First-principles data

According to one-shot HSE06 on r2SCAN+rVV10 orbitals and geometries, a free-standing ZrO2 slab (parent phase: monoclinic P21/c, orientation: (011), cation layers: 8) (2 O replaced by 2 F apiece on each surface per 38 Å² cell) (remark: not checked against measurements) has a surface energy γ (mean of both faces, relative to the crystal and free HF and H2O at 0 K) of -0.54 J/m2, an E_form referenced to monoclinic P21/c bulk and free molecular HF and H2O at 0 K of -159.6 meV per cation, a ΔE_rxn per O exchanged for 2 F (clean-slab reference, HF consumed, H2O formed, negative if favored) of -2.398 eV and an IE shift vs. bare film (from bulk E_v, avg. of both faces) of 3.28 eV.
According to one-shot HSE06 on r2SCAN+rVV10 orbitals and geometries, a free-standing HfO2 slab (parent phase: monoclinic P21/c, orientation: (001), cation layers: 6) (1 HCl(ads) per side per cell, cell area 26 Å²) (remark: not checked against measurements) has a surface energy γ (mean of both faces, relative to the crystal and free HCl at 0 K) of 0.46 J/m2, an E_rel w.r.t. monoclinic P21/c bulk and HCl(g) at 0 K of 126.7 meV per cation and a reaction energy per HCl taken up by the bare film (negative if exothermic) of -1.900 eV.